DFT results

Within r2SCAN+D3(BJ), Ga substituting for Pt in Sr2TiPtO6 in I4/m (1 in 4) is found to have a substitution energy of -3.23 eV. A Sc substitutional on Ca (ScCa) (site 3 of 3) in Ca5 Ga2 N4 in P21/c (1 in 20) was studied in MACE-MPA-0 (machine-learned potential), where its substitution energy equals -1.00 eV.